Computed values

## Hf6Al2PN (space group C2/m)
r²SCAN results
density of electronic states g(E) within roughly 0.2 eV on either side of the Fermi level: 0.469 states/eV per atom

## WFe2Ni (space group P4/mmm)
PBEsol+SOC results
density of electronic states g(E) within roughly 0.2 eV on either side of the Fermi level: 0.869 states/eV per atom
largest local magnetic moment (spin contribution): 1.002 μ_B
largest single-atom μ<sub>orb</sub> (magnitude): 0.036 μ_B

## Sn<sub>4</sub>Pt<sub>3</sub>RhLa<sub>2</sub> (space group P-4m2, #115), under 2 GPa
LAK results
density of electronic states g(E) within roughly 0.2 eV on either side of the Fermi level: 0.544 states/eV per atom

## Mn<sub>2</sub>Se<sub>3</sub> (space group R-3c, #167)
BEEF-vdW results
density of electronic states g(E) within roughly 0.2 eV on either side of the Fermi level: 0.616 states/eV per atom
largest local magnetic moment (spin contribution): 2.778 μ_B

## ordered Hf<sub>1.5</sub>Zr<sub>1.5</sub>N (space group R32, #155), under 9 GPa
GGA-PBEsol results
density of electronic states g(E) within roughly 0.2 eV on either side of the Fermi level: 0.741 states/eV per atom

## SnAuNi<sub>2</sub> (space group F-43m, #216)
MS2 results
density of electronic states g(E) within roughly 0.2 eV on either side of the Fermi level: 0.613 states/eV per atom
Fermi-surface average of v<sub>F</sub>: 5.893 10⁵ m/s

## NiIrSr (space group Imma, #74), uniaxial ε_[100] = +1.6%, ε<sub>⊥</sub> = 0
LDA results
density of electronic states g(E) within roughly 0.2 eV on either side of the Fermi level: 0.790 states/eV per atom

## L12 TiPd3 (space group Pm-3m), -3.6% uniaxial strain along [111], other dimensions held
LDA results
density of electronic states g(E) within roughly 0.2 eV on either side of the Fermi level: 0.506 states/eV per atom
Fermi-surface average of v<sub>F</sub>: 2.297 10⁵ m/s
energy relative to the unstrained structure: 25.88 meV/atom
uniaxial stress (tension positive): -17.06 GPa

## CdBaNaAs (space group P4/nmm, #129), in the NaBaCdSb lattice
HSE06 results
remark: doubtful
density of electronic states g(E) within roughly 0.2 eV on either side of the Fermi level: 0.496 states/eV per atom

## InNi<sub>2</sub>La<sub>2</sub> (space group P4/mbm, #127), under biaxial strain of +2.4% in the (100) plane
r²SCAN results
density of electronic states g(E) within roughly 0.2 eV on either side of the Fermi level: 0.714 states/eV per atom
energy relative to the unstrained structure: 6.206 meV/atom
mean in-plane stress (negative in compression): 1.844 GPa

## WAs<sub>2</sub> (space group Cmc2<sub>1</sub>, #36)
GGA-PBEsol results
density of electronic states g(E) within roughly 0.2 eV on either side of the Fermi level: 0.212 states/eV per atom
relative energy vs. the C2/m polymorph: 65.18 meV/atom

## Al<sub>4</sub>CuNiCo<sub>2</sub> (space group Pmm2, #25)
PBEsol+SOC results
density of electronic states g(E) within roughly 0.2 eV on either side of the Fermi level: 0.392 states/eV per atom

## Zn<sub>3</sub>N<sub>2</sub> (space group R-3c, #167)
vdW-DF-cx results
density of electronic states g(E) within roughly 0.2 eV on either side of the Fermi level: 0.034 states/eV per atom

## AgNi<sub>3</sub> (space group Pmm2, #25)
WC results
density of electronic states g(E) within roughly 0.2 eV on either side of the Fermi level: 1.566 states/eV per atom
Fermi-surface average of v<sub>F</sub>: 1.778 10⁵ m/s
DOS spin polarization near E<sub>F</sub>: -77.43 %
largest local magnetic moment (spin contribution): 0.581 μ_B

## Ta2Se3 (space group P21/m), -1.5% biaxial strain in the (100) plane
r²SCAN+SOC results
density of electronic states g(E) within roughly 0.2 eV on either side of the Fermi level: 0.352 states/eV per atom

## ordered Mg<sub>0.5</sub>Zn<sub>0.5</sub>Pd (space group Fm-3m, #225)
rMS-RPBEl results
density of electronic states g(E) within roughly 0.2 eV on either side of the Fermi level: 0.434 states/eV per atom
Fermi-surface average of v<sub>F</sub>: 6.832 10⁵ m/s

## AlZnV<sub>4</sub>C<sub>2</sub> (space group P-6m2, #187), [1-100] axis strained uniaxially by +2%
HSE06 results
density of electronic states g(E) within roughly 0.2 eV on either side of the Fermi level: 0.390 states/eV per atom
energy relative to the unstrained structure: 3.971 meV/atom
uniaxial stress (tension positive): 5.972 GPa

## BaLuCuFeO5 (space group P4mm), +1.5% uniaxial strain along [110]
r²SCAN results
remark: not the ground state
density of electronic states g(E) within roughly 0.2 eV on either side of the Fermi level: 0.113 states/eV per atom
DOS spin polarization near E<sub>F</sub>: 32.13 %
largest local magnetic moment (spin contribution): 3.985 μ_B
energy relative to the unstrained structure: 2.363 meV/atom
uniaxial stress (tension positive): 4.266 GPa

## Ni<sub>2</sub>RuCdC (space group P4/mmm, #123)
MN15-L results
density of electronic states g(E) within roughly 0.2 eV on either side of the Fermi level: 0.333 states/eV per atom

## GaTiIr<sub>2</sub> (space group Fm-3m, #225), in the Ir<sub>2</sub>ZnGa lattice
HSE06 results
density of electronic states g(E) within roughly 0.2 eV on either side of the Fermi level: 0.736 states/eV per atom
Fermi-surface average of v<sub>F</sub>: 3.631 10⁵ m/s

## FeNaP (space group P4/nmm, #129), under 4.5 GPa
r²SCAN-L results
density of electronic states g(E) within roughly 0.2 eV on either side of the Fermi level: 0.419 states/eV per atom

## MoTi<sub>2</sub>Ge<sub>2</sub>Si<sub>4</sub> (space group C222, #21)
GGA-PBEsol results
density of electronic states g(E) within roughly 0.2 eV on either side of the Fermi level: 0.303 states/eV per atom

## PdNiCuSn (space group Pmmm), +3.6% shear strain between [001] and [010]
HSE06 results
density of electronic states g(E) within roughly 0.2 eV on either side of the Fermi level: 0.314 states/eV per atom
Fermi-surface average of v<sub>F</sub>: 7.833 10⁵ m/s
energy relative to the unstrained structure: 4.273 meV/atom
shear stress τ: 2.617 GPa

## Cr<sub>3</sub>C<sub>2</sub> (space group Cmcm, #63), [010] axis strained uniaxially by -1.2%
TPSS results
density of electronic states g(E) within roughly 0.2 eV on either side of the Fermi level: 0.750 states/eV per atom

## Sn<sub>4</sub>Ir<sub>4</sub>MgLi (space group Pmm2, #25), under biaxial strain of +1.5% in the (001) plane
mTASK results
density of electronic states g(E) within roughly 0.2 eV on either side of the Fermi level: 0.377 states/eV per atom

## Al<sub>4</sub>CoSc<sub>2</sub>Ge<sub>2</sub> (space group I4/mmm, #139), under biaxial strain of -1.2% in the (100) plane
HSE06 results
density of electronic states g(E) within roughly 0.2 eV on either side of the Fermi level: 0.191 states/eV per atom
energy relative to the unstrained structure: 3.756 meV/atom
mean in-plane stress (negative in compression): -3.088 GPa

## Zr<sub>3</sub>MgC (space group Pm-3m, #221)
SCAN results
density of electronic states g(E) within roughly 0.2 eV on either side of the Fermi level: 0.493 states/eV per atom

## TaNiSi3 (space group Cmmm), on the lattice of HfNiSi3
r²SCAN results
density of electronic states g(E) within roughly 0.2 eV on either side of the Fermi level: 0.461 states/eV per atom

## AgNb<sub>8</sub> (space group I4/mmm, #139)
vdW-DF-C09 results
density of electronic states g(E) within roughly 0.2 eV on either side of the Fermi level: 0.990 states/eV per atom

## Ga<sub>2</sub>V<sub>6</sub>C (space group I4/mmm, #139)
WC results
remark: doubtful: the cell's symmetry or starting geometry may have kept it from a lower structure
density of electronic states g(E) within roughly 0.2 eV on either side of the Fermi level: 0.846 states/eV per atom

## CuAg<sub>6</sub> (space group R-3, #148)
r²SCAN+rVV10 results
density of electronic states g(E) within roughly 0.2 eV on either side of the Fermi level: 0.252 states/eV per atom

## ordered Zr<sub>0.25</sub>Hf<sub>0.75</sub>Si<sub>0.75</sub>Ge<sub>0.25</sub> (space group Pm, #6)
SG4 results
density of electronic states g(E) within roughly 0.2 eV on either side of the Fermi level: 0.272 states/eV per atom